{"formula": "Cmcm InVO4(001) on P42/mnm GeO2(100)", "xc": "r2SCAN+rVV10", "W_sep [J/m²]": 1.05, "closest atomic contact across the interface [Å]": 1.87, "interface dipole [eV]": -1.95}
{"formula": "R-3m GeSb2Te4(0001) on P63/mmc Al5C3N(0001)", "xc": "r2SCAN+rVV10", "W_sep [J/m²]": 0.37, "closest atomic contact across the interface [Å]": 3.15, "interface dipole [eV]": 0.46}